Relaxed structures from a DFT study of the reaction OH* + N2H4 → NHNH2* + H2O (surface group's replacement) on hydroxylated bixbyite Y2O3(111), with 3.1 bridging OH per nm²

They can include metastable forms, forms that only their symmetry keeps from distorting, and reference structures, such as a clean host or a free molecule. Many lattices were held, and may come from another functional. Learned potentials proposed many of the starting structures, and made any amorphous part.

A slab (16 H, 2 N, 78 O and 48 Y atoms), relaxed in r2SCAN+rVV10 with the first 49 atoms held:
144
Lattice="14.9658 0 0 -7.4829 12.9608 0 0 0 25" pbc="T T F"
H -1.825 3.313 6.002
H 5.525 9.718 6.001
H -3.696 12.884 6
H 0.259 6.599 6.153
H -1.896 9.438 6.152
H 1.63 9.884 6.155
O -1.912 3.443 6.949
O 5.454 9.578 6.948
O -3.539 12.894 6.947
O 0.044 6.606 7.089
O -1.782 9.615 7.089
O 1.737 9.692 7.09
O 3.625 6.319 7.573
O -3.821 6.657 7.573
O 0.195 12.936 7.573
O 10.947 0.073 7.771
O 9.253 3.142 7.771
O 2.074 3.438 7.77
O 5.58 3.372 7.772
O 7.615 6.438 7.772
O 9.425 9.44 7.77
Y -1.958 5.546 8.085
Y 3.656 8.487 8.086
Y -1.699 11.879 8.085
Y 3.739 2.058 8.239
Y 7.326 2.067 8.162
Y 11.31 2.204 8.24
Y 9.509 5.306 8.162
Y 5.612 5.577 8.162
Y 7.398 8.688 8.24
Y 1.765 5.472 8.426
Y -0.001 8.637 8.362
Y -3.624 8.691 8.426
Y 1.857 11.748 8.427
Y 0.221 2.395 8.503
Y -5.519 11.567 8.505
Y 5.295 11.95 8.504
O 1.839 0.818 8.775
O 13.334 1.179 8.775
O 7.274 10.954 8.776
O 5.481 0.798 9.087
O 11.531 4.343 9.086
O -0.264 4.528 9.118
O 5.435 7.81 9.087
O 3.69 10.464 9.118
O -3.429 10.92 9.118
O -1.657 7.545 9.301
O 1.773 7.75 9.302
O -0.12 10.617 9.302
O 7.569 2.311 10.309
O 5.691 5.236 10.308
O 9.154 5.38 10.301
O 11.029 1.922 10.479
O 3.639 2.438 10.484
O 7.769 8.58 10.474
O -4.054 8.613 10.644
O 2.004 12.153 10.641
O 0.232 2.156 10.746
O 2.033 5.157 10.654
O -5.731 11.679 10.747
O 5.515 12.082 10.739
Y 2.1 0.943 11.122
Y 13.099 1.345 11.118
Y 7.258 10.659 11.119
Y 5.615 1.335 11.193
Y 10.985 4.181 11.184
Y 5.821 7.417 11.19
Y -0.004 4.338 11.348
Y -3.735 10.78 11.347
Y 3.747 10.802 11.323
Y 7.471 4.311 11.363
Y 9.133 1.218 11.485
Y 3.964 4.438 11.49
Y 1.858 7.287 11.548
Y 9.324 7.287 11.465
Y -2.134 7.688 11.536
Y 0.245 10.943 11.518
O -0.252 6.511 11.925
O 1.993 9.512 11.904
O -1.721 9.913 11.889
O 4.026 0.007 12.029
O 12.928 3.473 12.021
O 5.494 9.456 12.02
O 7.194 0.067 12.185
O 11.281 6.173 12.16
O 3.932 6.701 12.196
O 5.78 3.22 12.401
O 9.268 3.389 12.397
O 7.365 6.324 12.39
O 13.194 0.868 13.36
O 1.646 1.101 13.362
O 7.628 10.968 13.365
O 3.789 11.135 13.536
O 9.55 0.833 13.586
O 0.263 4.163 13.579
O 3.431 4.275 13.586
O 9.437 7.836 13.553
O -4.001 10.612 13.599
O -1.976 7.821 13.831
O 0.255 10.68 13.829
O 1.625 7.461 13.881
Y 2.204 9.654 14.132
Y -1.854 10.041 14.148
Y -1.756 3.164 14.229
Y -0.293 6.313 14.195
Y 5.633 9.852 14.228
Y -3.856 12.887 14.239
Y -7.474 12.953 14.298
Y 3.643 6.417 14.439
Y 11.151 6.535 14.398
Y 0.109 12.927 14.424
Y 9.354 3.043 14.549
Y 7.61 6.568 14.543
Y 11.332 0.15 14.58
Y 1.951 3.089 14.589
Y 5.442 3.32 14.554
Y 9.175 9.695 14.587
O 7.351 2.192 14.941
O -2.121 5.194 14.887
O 9.337 5.245 14.932
O 5.693 5.489 14.944
O 4.015 8.566 14.899
O -1.916 12.168 14.883
O 3.808 1.957 15.117
O 11.358 2.311 15.119
O 7.273 8.666 15.128
O -0.046 2.025 15.58
O 5.75 11.898 15.578
O -5.695 11.967 15.58
O 2.037 12.002 15.725
O 2.016 5.169 15.796
O -4.179 8.422 15.927
H -2.288 8.459 16.338
N -0.408 7.719 16.437
N -1.33 8.833 16.447
H -0.284 2.026 16.512
H 0.536 8.091 16.499
H 5.86 11.687 16.509
H -5.578 12.169 16.513
H 1.98 11.894 16.679
H 2.009 5.238 16.755
H -4.47 8.231 16.825
H -0.547 7.128 17.256
H -1.297 9.316 17.344

A slab (14 H, 2 N, 77 O and 48 Y atoms), relaxed in r2SCAN+rVV10 with the first 49 atoms held:
141
Lattice="14.9658 0 0 -7.4829 12.9608 0 0 0 25" pbc="T T F"
H -1.825 3.313 6.002
H 5.525 9.718 6.001
H -3.696 12.884 6
H 0.259 6.599 6.153
H -1.896 9.438 6.152
H 1.63 9.884 6.155
O -1.912 3.443 6.949
O 5.454 9.577 6.948
O -3.539 12.894 6.947
O 0.044 6.606 7.089
O -1.782 9.615 7.089
O 1.737 9.692 7.09
O 3.625 6.319 7.573
O -3.821 6.657 7.573
O 0.195 12.936 7.573
O 10.947 0.073 7.771
O 9.253 3.141 7.771
O 2.074 3.438 7.77
O 5.58 3.372 7.772
O 7.615 6.438 7.772
O 9.425 9.44 7.77
Y -1.958 5.545 8.085
Y 3.656 8.487 8.086
Y -1.699 11.879 8.085
Y 3.739 2.058 8.239
Y 7.326 2.067 8.162
Y 11.31 2.204 8.24
Y 9.509 5.306 8.162
Y 5.612 5.577 8.162
Y 7.398 8.688 8.24
Y 1.765 5.472 8.427
Y -0.001 8.637 8.361
Y -3.624 8.691 8.426
Y 1.857 11.748 8.427
Y 0.221 2.395 8.503
Y -5.519 11.567 8.505
Y 5.295 11.95 8.504
O 1.839 0.818 8.775
O 13.335 1.179 8.775
O 7.274 10.954 8.776
O 5.481 0.798 9.087
O 11.531 4.343 9.086
O -0.263 4.528 9.118
O 5.435 7.81 9.087
O 3.69 10.464 9.118
O -3.429 10.92 9.118
O -1.657 7.545 9.301
O 1.773 7.75 9.302
O -0.12 10.617 9.302
O 7.569 2.315 10.309
O 5.694 5.239 10.31
O 9.165 5.392 10.307
O 11.027 1.927 10.479
O 3.638 2.441 10.484
O 7.777 8.578 10.48
O 2.039 5.157 10.65
O -4.044 8.61 10.65
O 1.998 12.155 10.642
O 0.23 2.148 10.739
O -5.733 11.679 10.743
O 5.508 12.083 10.737
Y 2.101 0.943 11.118
Y 13.094 1.344 11.116
Y 7.252 10.662 11.115
Y 5.616 1.338 11.193
Y 10.991 4.19 11.188
Y 5.832 7.419 11.191
Y 0 4.323 11.329
Y -3.737 10.784 11.339
Y 3.74 10.803 11.326
Y 7.476 4.315 11.363
Y 9.133 1.221 11.487
Y 3.967 4.44 11.495
Y 1.87 7.293 11.541
Y 9.34 7.289 11.487
Y -2.114 7.692 11.546
Y 0.238 10.944 11.527
O -0.238 6.492 11.922
O 1.982 9.516 11.909
O -1.731 9.91 11.886
O 4.025 0.013 12.021
O 12.928 3.471 12.015
O 5.488 9.457 12.012
O 7.193 0.068 12.187
O 11.312 6.186 12.179
O 3.937 6.703 12.197
O 5.781 3.225 12.402
O 9.273 3.397 12.398
O 7.376 6.325 12.396
O 13.187 0.869 13.357
O 1.644 1.105 13.358
O 7.608 10.983 13.352
O 0.27 4.127 13.54
O 3.778 11.136 13.538
O 9.547 0.839 13.586
O 3.43 4.284 13.596
O 9.459 7.823 13.587
O -4.021 10.629 13.582
O 1.627 7.466 13.867
O -1.878 7.821 13.891
O 0.237 10.676 13.854
Y 2.191 9.655 14.148
Y -1.758 3.154 14.223
Y -0.227 6.248 14.156
Y 5.625 9.855 14.221
Y -1.897 10.058 14.153
Y -3.865 12.901 14.231
Y 7.484 12.956 14.295
Y 3.644 6.426 14.436
Y -3.764 6.55 14.435
Y 0.106 12.934 14.429
Y 7.625 6.564 14.549
Y 11.324 0.15 14.584
Y 1.946 3.083 14.585
Y 9.36 3.055 14.552
Y 5.444 3.325 14.556
Y 9.161 9.708 14.573
O 7.354 2.205 14.939
O -2.068 5.191 14.892
O 9.369 5.256 14.946
O 5.694 5.492 14.943
O 4.012 8.568 14.888
O -1.925 12.195 14.873
O 3.802 1.967 15.119
O 11.359 2.316 15.114
O 7.267 8.663 15.106
O -0.046 2.029 15.576
O 5.748 11.9 15.574
O -5.695 11.977 15.574
O 1.884 5.211 15.719
O 2.034 12.022 15.728
N -4.139 8.525 16.035
N -2.927 9.285 16.368
H -0.284 2.044 16.507
H 5.851 11.689 16.507
H -5.609 12.186 16.509
H 1.803 5.337 16.669
H 1.972 11.891 16.678
H -4.531 8.197 16.924
H -2.296 8.703 16.919
H -3.156 10.086 16.957

A slab (14 H, 2 N, 77 O and 48 Y atoms), relaxed in r2SCAN+rVV10 with the first 49 atoms held:
141
Lattice="14.9658 0 0 -7.4829 12.9608 0 0 0 25" pbc="T T F"
H -1.825 3.313 6.002
H 5.525 9.718 6.001
H -3.696 12.884 6
H 0.259 6.599 6.153
H -1.896 9.438 6.152
H 1.63 9.884 6.155
O -1.912 3.443 6.949
O 5.454 9.577 6.948
O -3.539 12.894 6.947
O 0.044 6.606 7.089
O -1.782 9.615 7.089
O 1.737 9.692 7.09
O 3.625 6.319 7.573
O -3.821 6.657 7.573
O 0.195 12.936 7.573
O 10.947 0.073 7.771
O 9.253 3.141 7.771
O 2.074 3.438 7.77
O 5.58 3.372 7.772
O 7.615 6.438 7.772
O 9.425 9.44 7.77
Y -1.958 5.545 8.085
Y 3.656 8.487 8.086
Y -1.699 11.879 8.085
Y 3.739 2.058 8.239
Y 7.326 2.067 8.162
Y 11.31 2.204 8.24
Y 9.509 5.306 8.162
Y 5.612 5.577 8.162
Y 7.398 8.688 8.24
Y 1.765 5.472 8.427
Y -0.001 8.637 8.361
Y -3.624 8.691 8.426
Y 1.857 11.748 8.427
Y 0.221 2.395 8.503
Y -5.519 11.567 8.505
Y 5.295 11.95 8.504
O 1.839 0.818 8.775
O 13.335 1.179 8.775
O 7.274 10.954 8.776
O 5.481 0.798 9.087
O 11.531 4.343 9.086
O -0.263 4.528 9.118
O 5.435 7.81 9.087
O 3.69 10.464 9.118
O -3.429 10.92 9.118
O -1.657 7.545 9.301
O 1.773 7.75 9.302
O -0.12 10.617 9.302
O 7.575 2.32 10.31
O 5.709 5.245 10.316
O 9.171 5.41 10.316
O 11.022 1.916 10.476
O 3.642 2.455 10.477
O 7.792 8.576 10.492
O 1.988 12.143 10.648
O 0.226 2.15 10.735
O 2.042 5.16 10.65
O -4.042 8.606 10.655
O -5.736 11.688 10.734
O 5.504 12.079 10.736
Y 2.101 0.951 11.111
Y 13.094 1.337 11.111
Y 7.255 10.665 11.114
Y 5.618 1.351 11.189
Y 10.987 4.172 11.179
Y 5.848 7.423 11.193
Y -0.001 4.324 11.326
Y -3.731 10.801 11.32
Y 3.733 10.796 11.327
Y 7.488 4.322 11.371
Y 9.125 1.204 11.491
Y 3.973 4.448 11.496
Y 1.875 7.294 11.543
Y 9.359 7.297 11.529
Y 0.215 10.925 11.547
Y -2.11 7.688 11.551
O -0.232 6.493 11.927
O 1.972 9.517 11.918
O -1.755 9.894 11.917
O 4.027 0.039 12.002
O 12.927 3.463 12.013
O 5.493 9.456 12.012
O 7.179 0.055 12.19
O 11.324 6.159 12.164
O 3.948 6.709 12.195
O 5.789 3.236 12.404
O 9.273 3.381 12.4
O 7.406 6.345 12.42
O 1.642 1.117 13.349
O 7.613 10.988 13.35
O 13.185 0.857 13.352
O 0.281 4.117 13.527
O -4.073 10.698 13.501
O 3.777 11.126 13.536
O 9.529 0.811 13.593
O 3.44 4.295 13.599
O 9.557 7.822 13.679
O 1.639 7.462 13.867
O -1.888 7.783 13.914
O 0.19 10.637 13.875
Y -1.743 3.119 14.216
Y -0.203 6.235 14.164
Y 2.176 9.659 14.16
Y 5.632 9.85 14.222
Y -2.015 10.022 14.188
Y -3.872 12.922 14.21
Y -7.478 12.957 14.292
Y 3.656 6.436 14.435
Y 11.235 6.416 14.41
Y 0.074 12.889 14.431
Y 11.319 0.131 14.581
Y 9.343 3.008 14.55
Y 1.952 3.089 14.581
Y 5.451 3.332 14.558
Y 7.651 6.57 14.574
Y 9.194 9.761 14.577
O 7.335 2.171 14.94
O -2.022 5.14 14.915
O 9.367 5.206 14.942
O 5.714 5.503 14.948
O 4.014 8.574 14.894
O -1.962 12.162 14.88
O 3.808 1.979 15.113
O 11.358 2.299 15.103
O 7.296 8.676 15.105
O -0.038 2.026 15.572
O 5.749 11.897 15.571
O -5.7 12.014 15.561
O 1.867 5.22 15.711
O 2.032 11.97 15.714
N -3.77 9.283 15.994
H -0.275 2.041 16.505
N -3.693 7.895 16.463
H 5.858 11.689 16.503
H -5.561 12.18 16.498
H 1.787 5.341 16.662
H 1.967 11.831 16.664
H -3.652 9.882 16.817
H -2.795 7.714 16.914
H -4.401 7.709 17.172

A slab (14 H, 2 N, 77 O and 48 Y atoms), relaxed in r2SCAN+rVV10 with the first 49 atoms held:
141
Lattice="14.9658 0 0 -7.4829 12.9608 0 0 0 25" pbc="T T F"
H -1.825 3.313 6.002
H 5.525 9.718 6.001
H -3.696 12.884 6
H 0.259 6.599 6.153
H -1.896 9.438 6.152
H 1.63 9.884 6.155
O -1.912 3.443 6.949
O 5.454 9.577 6.948
O -3.539 12.894 6.947
O 0.044 6.606 7.089
O -1.782 9.615 7.089
O 1.737 9.692 7.09
O 3.625 6.319 7.573
O -3.821 6.657 7.573
O 0.195 12.936 7.573
O 10.947 0.073 7.771
O 9.253 3.141 7.771
O 2.074 3.438 7.77
O 5.58 3.372 7.772
O 7.615 6.438 7.772
O 9.425 9.44 7.77
Y -1.958 5.545 8.085
Y 3.656 8.487 8.086
Y -1.699 11.879 8.085
Y 3.739 2.058 8.239
Y 7.326 2.067 8.162
Y 11.31 2.204 8.24
Y 9.509 5.306 8.162
Y 5.612 5.577 8.162
Y 7.398 8.688 8.24
Y 1.765 5.472 8.427
Y -0.001 8.637 8.361
Y -3.624 8.691 8.426
Y 1.857 11.748 8.427
Y 0.221 2.395 8.503
Y -5.519 11.567 8.505
Y 5.295 11.95 8.504
O 1.839 0.818 8.775
O 13.335 1.179 8.775
O 7.274 10.954 8.776
O 5.481 0.798 9.087
O 11.531 4.343 9.086
O -0.263 4.528 9.118
O 5.435 7.81 9.087
O 3.69 10.464 9.118
O -3.429 10.92 9.118
O -1.657 7.545 9.301
O 1.773 7.75 9.302
O -0.12 10.617 9.302
O 7.572 2.319 10.311
O 5.709 5.244 10.313
O 9.174 5.413 10.315
O 11.02 1.928 10.48
O 3.642 2.444 10.483
O 7.787 8.581 10.492
O 2.056 5.152 10.641
O 1.985 12.153 10.646
O 0.228 2.141 10.734
O -4.04 8.606 10.653
O -5.739 11.68 10.742
O 5.5 12.085 10.735
Y 2.102 0.943 11.116
Y 13.088 1.346 11.112
Y 7.244 10.667 11.106
Y 5.616 1.342 11.193
Y 10.991 4.191 11.188
Y 5.847 7.423 11.193
Y 0.011 4.316 11.322
Y -3.739 10.785 11.337
Y 3.725 10.805 11.324
Y 7.487 4.322 11.366
Y 9.125 1.217 11.496
Y 3.978 4.442 11.496
Y 1.885 7.29 11.532
Y 9.358 7.3 11.526
Y -2.089 7.681 11.537
Y 0.215 10.935 11.543
O -0.207 6.476 11.895
O 1.968 9.517 11.909
O -1.754 9.905 11.909
O 4.026 0.017 12.018
O 12.929 3.477 12.008
O 5.48 9.461 12.007
O 7.179 0.062 12.197
O 11.32 6.188 12.186
O 3.956 6.703 12.196
O 5.79 3.231 12.403
O 9.274 3.398 12.403
O 7.402 6.338 12.413
O 13.166 0.877 13.35
O 1.641 1.114 13.349
O 7.587 11.002 13.346
O 0.28 4.105 13.526
O 3.757 11.137 13.536
O 9.524 0.834 13.596
O 3.439 4.289 13.598
O -4.058 10.647 13.568
O 9.51 7.851 13.662
O -1.789 7.774 13.823
O 1.651 7.458 13.852
O 0.201 10.648 13.869
Y -0.184 6.228 14.144
Y 2.166 9.651 14.147
Y -1.761 3.156 14.218
Y 5.595 9.863 14.216
Y -1.974 9.992 14.18
Y -3.865 12.902 14.227
Y 14.949 0.024 14.284
Y 3.66 6.433 14.434
Y -3.7 6.552 14.429
Y 0.077 12.904 14.44
Y 11.304 0.151 14.584
Y 1.954 3.082 14.581
Y 9.351 3.053 14.558
Y 5.451 3.33 14.557
Y 7.651 6.573 14.565
Y 9.099 9.78 14.551
O 7.343 2.193 14.946
O -2.032 5.185 14.905
O 5.715 5.498 14.946
O 3.998 8.576 14.898
O -1.955 12.142 14.9
O 9.4 5.261 14.954
O 3.811 1.967 15.112
O 11.352 2.318 15.109
O 7.245 8.674 15.086
O -0.053 2.039 15.571
O 5.736 11.91 15.566
O -5.73 12.033 15.553
O 1.877 5.217 15.706
O 2.016 12.015 15.728
N -3.385 8.612 15.886
H -0.292 2.052 16.502
H 5.835 11.705 16.501
H -5.63 12.207 16.493
H -2.724 8.292 16.605
N -4.515 9.225 16.598
H 1.779 5.348 16.653
H 1.95 11.872 16.677
H -4.2 10.03 17.139
H -4.927 8.574 17.266

A slab (14 H, 2 N, 77 O and 48 Y atoms), relaxed in r2SCAN+rVV10 with the first 49 atoms held:
141
Lattice="14.9658 0 0 -7.4829 12.9608 0 0 0 25" pbc="T T F"
H -1.825 3.313 6.002
H 5.525 9.718 6.001
H -3.696 12.884 6
H 0.259 6.599 6.153
H -1.896 9.438 6.152
H 1.63 9.884 6.155
O -1.912 3.443 6.949
O 5.454 9.578 6.948
O -3.539 12.894 6.947
O 0.044 6.606 7.089
O -1.782 9.615 7.089
O 1.737 9.692 7.09
O 3.625 6.319 7.573
O -3.821 6.657 7.573
O 0.195 12.936 7.573
O 10.947 0.073 7.771
O 9.253 3.142 7.771
O 2.074 3.438 7.77
O 5.58 3.372 7.772
O 7.615 6.438 7.772
O 9.425 9.44 7.77
Y -1.958 5.546 8.085
Y 3.656 8.487 8.086
Y -1.699 11.879 8.085
Y 3.739 2.058 8.239
Y 7.326 2.067 8.162
Y 11.31 2.204 8.24
Y 9.509 5.306 8.162
Y 5.612 5.577 8.162
Y 7.398 8.688 8.24
Y 1.765 5.472 8.426
Y -0.001 8.637 8.362
Y -3.624 8.691 8.426
Y 1.857 11.748 8.427
Y 0.221 2.395 8.503
Y -5.519 11.567 8.505
Y 5.295 11.95 8.504
O 1.839 0.818 8.775
O 13.334 1.179 8.775
O 7.274 10.954 8.776
O 5.481 0.798 9.087
O 11.531 4.343 9.086
O -0.264 4.528 9.118
O 5.435 7.81 9.087
O 3.69 10.464 9.118
O -3.429 10.92 9.118
O -1.657 7.545 9.301
O 1.773 7.75 9.302
O -0.12 10.617 9.302
O 7.57 2.315 10.309
O 5.695 5.239 10.31
O 9.165 5.392 10.307
O 11.027 1.927 10.478
O 3.638 2.441 10.483
O 7.777 8.579 10.481
O 2.039 5.157 10.649
O -4.045 8.61 10.65
O 1.999 12.154 10.642
O 0.23 2.148 10.739
O -5.734 11.679 10.743
O 5.508 12.083 10.737
Y 2.1 0.943 11.118
Y 13.094 1.343 11.116
Y 7.252 10.662 11.115
Y 5.616 1.338 11.193
Y 10.991 4.191 11.188
Y 5.831 7.419 11.191
Y -0.001 4.322 11.329
Y -3.737 10.784 11.339
Y 3.739 10.803 11.326
Y 7.477 4.315 11.363
Y 9.133 1.222 11.486
Y 3.968 4.439 11.494
Y 1.87 7.291 11.539
Y 9.339 7.289 11.488
Y -2.115 7.693 11.545
Y 0.238 10.944 11.527
O -0.239 6.493 11.92
O 1.982 9.515 11.909
O -1.731 9.91 11.886
O 4.025 0.013 12.021
O 12.929 3.472 12.014
O 5.487 9.457 12.013
O 7.194 0.068 12.186
O 11.311 6.186 12.18
O 3.937 6.703 12.196
O 5.782 3.224 12.401
O 9.272 3.398 12.398
O 7.375 6.325 12.396
O 13.187 0.87 13.357
O 1.644 1.104 13.358
O 7.607 10.984 13.353
O 0.27 4.129 13.541
O 3.776 11.135 13.539
O 9.547 0.841 13.585
O 3.432 4.282 13.593
O 9.457 7.824 13.587
O -4.021 10.629 13.582
O 1.626 7.464 13.868
O -1.879 7.822 13.89
O 0.238 10.676 13.855
Y 2.19 9.651 14.147
Y -1.758 3.154 14.224
Y -0.231 6.251 14.153
Y 5.624 9.855 14.222
Y -1.899 10.059 14.154
Y -3.866 12.902 14.231
Y 7.483 12.958 14.296
Y 3.646 6.424 14.436
Y -3.766 6.551 14.435
Y 0.106 12.935 14.429
Y 7.625 6.566 14.549
Y 11.323 0.151 14.584
Y 1.948 3.084 14.585
Y 9.36 3.055 14.552
Y 5.445 3.325 14.556
Y 9.159 9.71 14.573
O 7.355 2.206 14.94
O -2.07 5.191 14.889
O 9.369 5.257 14.947
O 5.695 5.492 14.942
O 4.012 8.566 14.886
O -1.925 12.196 14.87
O 3.803 1.967 15.119
O 11.359 2.316 15.115
O 7.266 8.664 15.107
O -0.047 2.03 15.576
O 5.746 11.901 15.575
O -5.695 11.977 15.575
O 1.899 5.206 15.724
O 2.031 12.028 15.729
N -4.141 8.527 16.035
N -2.93 9.289 16.37
H -0.286 2.044 16.507
H 5.848 11.691 16.508
H -5.61 12.183 16.51
H 1.819 5.331 16.674
H 1.969 11.898 16.68
H -4.534 8.199 16.923
H -2.302 8.71 16.928
H -3.162 10.093 16.954

A slab (14 H, 2 N, 77 O and 48 Y atoms), relaxed in r2SCAN+rVV10 with the first 49 atoms held:
141
Lattice="14.9658 0 0 -7.4829 12.9608 0 0 0 25" pbc="T T F"
H -1.825 3.313 6.002
H 5.525 9.718 6.001
H -3.696 12.884 6
H 0.259 6.599 6.153
H -1.896 9.438 6.152
H 1.63 9.884 6.155
O -1.912 3.443 6.949
O 5.454 9.578 6.948
O -3.539 12.894 6.947
O 0.044 6.606 7.089
O -1.782 9.615 7.089
O 1.737 9.692 7.09
O 3.625 6.319 7.573
O -3.821 6.657 7.573
O 0.195 12.936 7.573
O 10.947 0.073 7.771
O 9.253 3.142 7.771
O 2.074 3.438 7.77
O 5.58 3.372 7.772
O 7.615 6.438 7.772
O 9.425 9.44 7.77
Y -1.958 5.546 8.085
Y 3.656 8.487 8.086
Y -1.699 11.879 8.085
Y 3.739 2.058 8.239
Y 7.326 2.067 8.162
Y 11.31 2.204 8.24
Y 9.509 5.306 8.162
Y 5.612 5.577 8.162
Y 7.398 8.688 8.24
Y 1.765 5.472 8.426
Y -0.001 8.637 8.362
Y -3.624 8.691 8.426
Y 1.857 11.748 8.427
Y 0.221 2.395 8.503
Y -5.519 11.567 8.505
Y 5.295 11.95 8.504
O 1.839 0.818 8.775
O 13.334 1.179 8.775
O 7.274 10.954 8.776
O 5.481 0.798 9.087
O 11.531 4.343 9.086
O -0.264 4.528 9.118
O 5.435 7.81 9.087
O 3.69 10.464 9.118
O -3.429 10.92 9.118
O -1.657 7.545 9.301
O 1.773 7.75 9.302
O -0.12 10.617 9.302
O 7.567 2.313 10.309
O 5.69 5.237 10.309
O 9.165 5.386 10.305
O 11.028 1.927 10.478
O 3.637 2.438 10.486
O 7.777 8.578 10.478
O -4.04 8.611 10.649
O 2.003 12.158 10.638
O 0.232 2.15 10.74
O 2.035 5.159 10.653
O -5.732 11.678 10.743
O 5.51 12.083 10.736
Y 2.1 0.943 11.123
Y 13.095 1.343 11.117
Y 7.251 10.66 11.118
Y 5.614 1.336 11.195
Y 10.992 4.192 11.19
Y 5.829 7.417 11.192
Y -0.004 4.325 11.333
Y -3.749 10.783 11.336
Y 3.746 10.801 11.325
Y 7.475 4.314 11.364
Y 9.134 1.226 11.486
Y 3.964 4.439 11.497
Y 1.866 7.293 11.545
Y 9.336 7.287 11.48
Y -2.12 7.682 11.543
Y 0.259 10.953 11.512
O -0.249 6.496 11.939
O 1.989 9.516 11.903
O -1.723 9.914 11.882
O 4.025 0.003 12.03
O 12.929 3.469 12.013
O 5.487 9.456 12.008
O 7.194 0.068 12.184
O 11.317 6.192 12.178
O 3.933 6.702 12.197
O 5.779 3.223 12.401
O 9.273 3.393 12.395
O 7.372 6.321 12.394
O 7.604 10.984 13.349
O 13.188 0.867 13.357
O 1.647 1.1 13.361
O 0.272 4.128 13.542
O 3.779 11.138 13.533
O 9.548 0.834 13.584
O 3.43 4.282 13.599
O 9.446 7.819 13.565
O -4 10.601 13.591
O 0.249 10.684 13.825
O 1.623 7.472 13.866
O -1.89 7.856 13.944
Y 2.199 9.657 14.148
Y -1.861 10.069 14.078
Y -1.76 3.152 14.223
Y -0.225 6.242 14.178
Y 5.627 9.859 14.219
Y -3.863 12.892 14.246
Y 7.485 12.952 14.302
Y 3.644 6.428 14.437
Y 0.111 12.935 14.429
Y -3.78 6.56 14.458
Y 11.328 0.147 14.584
Y 9.36 3.046 14.55
Y 1.946 3.078 14.586
Y 5.445 3.327 14.555
Y 7.627 6.566 14.55
Y 9.168 9.691 14.584
O 7.351 2.196 14.934
O -2.076 5.192 14.868
O 9.363 5.236 14.935
O 5.695 5.495 14.942
O 4.012 8.568 14.879
O -1.918 12.164 14.874
O 3.809 1.96 15.11
O 11.359 2.311 15.112
O 7.252 8.664 15.101
O -0.049 2.032 15.572
O 5.745 11.898 15.575
O -5.698 11.974 15.561
O 1.862 5.219 15.709
O 2.03 11.998 15.713
N -4.418 8.339 16.113
H -0.279 2.042 16.506
H 5.851 11.692 16.509
H -5.577 12.106 16.506
H 1.784 5.344 16.66
H -3.697 8.757 16.702
H 1.969 11.87 16.665
H 9.624 6.694 16.934
H 8.704 8.039 16.971
N 9.656 7.699 17.112
